DFT results

(100)-oriented delta′-LiAl<sub>3</sub> surface (space group Pm-3m, No. 221) by r²SCAN+rVV10 => surface energy 1.1 J/m²
yttrium monoaluminate (YAlO<sub>3</sub>) (space group R-3c, No. 167), (01-15) slab by r²SCAN => surface energy 1.8 J/m²